First-principles data

[r2SCAN+rVV10] AgUCl6 (C2/m): effective hole mass 2° away from the [101] direction = 0.59 mₑ, hole effective mass along the b axis = 4.0 mₑ, [10−1] hole mass = 28 mₑ
[r2SCAN+U] Ca2Fe2O5 (Ima2): c-axis hole effective mass = 0.41 mₑ, hole effective mass along the b axis = 0.60 mₑ
[r2SCAN+rVV10] SrLaAgTe3 (C2/m): hole effective mass along the b axis = 0.22 mₑ, c-axis hole effective mass = 0.83 mₑ, mh* normal to the bc plane = 8.5 mₑ
[r2SCAN+rVV10] C18H8CuF4N2O4 (P-1): mh* (18° from a) = 11 mₑ, effective hole mass 21° away from the [01−1] direction = 42 mₑ
[r2SCAN meta-GGA] KAmO2(CO3) (P63/mmc): effective hole mass parallel to the ab plane = 1.2 mₑ
[r2SCAN+rVV10] Rb3K3PbBr8 (R-3m): effective hole mass parallel to the ab plane = 4.2 mₑ, c-axis hole effective mass = 7.4 mₑ
[r2SCAN+U] Sr2BiFeO6 (P21/c): hole effective mass along the b axis = 0.50 mₑ, hole effective mass along [100] = 0.62 mₑ
[r2SCAN meta-GGA] Rb2GeO2S (P-1): valence-band hole effective mass at an angle of 6° to c = 3.9 mₑ, effective hole mass 3° away from the [1−10] direction = 11 mₑ, effective hole mass 15° away from the [11−1] direction = 40 mₑ
[r2SCAN+rVV10] SrCdCl4 (I41/a): effective hole mass parallel to the ab plane = 4.4 mₑ, c-axis hole effective mass = 13 mₑ
[r2SCAN+U+rVV10] RbCo2SnCl8 (R-3): effective hole mass parallel to the ab plane = 5.2 mₑ
[r2SCAN meta-GGA] BaP3NO11 (P21/c): mh* (3° from a) = 34 mₑ, hole effective mass along the b axis = 47 mₑ
[r2SCAN+rVV10] C10H10F6N2PPd (P-1): hole effective mass along the b axis = 1.7 mₑ
[r2SCAN+rVV10] C14H28N2O4 (P-1): hole effective mass along the b axis = 2.7 mₑ
[r2SCAN meta-GGA] RbNaGa2H8 (R-3): effective hole mass parallel to the ab plane = 2.5 mₑ, c-axis hole effective mass = 3.1 mₑ
[r2SCAN meta-GGA] Gd2ZnTiO6 (P21/c): hole effective mass along the b axis = 2.6 mₑ, mh* (7° from a) = 2.9 mₑ, hole effective mass at 7° from the normal to the ab plane = 4.7 mₑ
[r2SCAN+U] ScZrMoO6 (P42nm): effective hole mass parallel to the ab plane = 12 mₑ, c-axis hole effective mass = 12 mₑ